According to DD-PBE0 on HSE06 geometries, As on N's site next to As on N's site in wurtzite GaN (space group P63mc) (charge +1, spin 1/2, about Cs symmetry, nucleus: Ga with 3 N at 1.92 to 1.93 Å and 1 As at 2.29 Å, 2.29 Å from the atom with the most spin, mean of 2 alike) has a ⁶⁹Ga quadrupolar coupling constant CQ of 18.6 MHz and a net unpaired spin inside the atomic Voronoi polyhedron of 0.001 electrons.